Crystal; System; Theory; Remark; ⁷⁵As isotropic hyperfine coupling constant a_iso [MHz]; b(⁷⁵As) (anisotropic hf term, A∥ = a + 2b) [MHz]
zinc-blende gallium arsenide; Te_As-As_Ga, charge 0, spin 1/2, about C3v symmetry, nucleus: As with 3 Ga at 2.44 to 2.45 Å and 1 As at 2.51 Å, 2.51 Å from the atom with the most spin, mean of 3 alike; DD-PBE0 on HSE06 geometries; the isotropic part lacks core polarization; 105; 29.0